First-principles data

Q: What does r²SCAN+SOC give for Mo2WGe2 (P4/mbm) (on the lattice of Ti2WGe2)?
A: The density of electronic states g(E) within roughly 0.2 eV on either side of the Fermi level is 0.734 states/eV per atom.